Simulation summary

| formula | space group | method | remark | LiRhS2–CuRhS2 mixing energy (P-3m1 endmembers as reference) [meV atom⁻¹] |
|---|---|---|---|---|
| LiCu2Rh3S6 | #148 | PET-OMat-S (machine-learned potential) | doubtful: the cell and its end members may not have kept one structure | 0.391 |